{"formula": "tetragonal AcAgPH", "sg": "P4/nmm, tetragonal", "xc": "SevenNet-0 (machine-learned potential)", "compression modulus [GPa]": 80}
{"formula": "tetragonal ZnLiCsSe₂", "sg": "I4̄m2, tetragonal", "xc": "PBEsol", "compression modulus [GPa]": 29}